First-principles data

trigonal HfPtS4 in P-3m1, point defect Vac_S^{×} (next to 3 Hf), 24 atoms/cell by DFT (LDA) (remark: doubtful) -> net spin magnetic moment per cell 0.400 Bohr magnetons, maximum spin magnetic moment on a single atom 0.095 Bohr magnetons